First-principles data

[r2SCAN+rVV10] Cs2Ge2SiO7 (Pmn21), (100) surface, another cut (remark: may be polar): surface energy γ = 1.2 J/m²
[r2SCAN+rVV10, from the elastic constants] monoclinic Hf₃O₁₀Se₂Zr₃ (Pc, no. 7): polycrystalline longitudinal sound velocity = 6.18 km/s, transverse elastic wave velocity vt of the polycrystalline material = 3.45 km/s, θD from the elastic constants Cij = 491 K
[r²SCAN] hexagonal Be₄N₇Nb₄ (P6₃/m, no. 176): bulk modulus = 274 GPa
[r²SCAN] cubic CuHf₄S₈ (F4̄3m, no. 216): formation energy = -1.7 eV per atom